Simulation summary

Calculations on a freestanding sheet of MnSeTe (bilayer, parallel stacking, Se over Se) with r2SCAN+rVV10 yield a unit-cell edge length a of 3.694 Å, a mean distance to the closest neighbouring atom of 2.564 Å, a geometric thickness (center to center of the outermost atoms) of 8.863 Å and a center-to-center interlayer distance of 5.909 Å.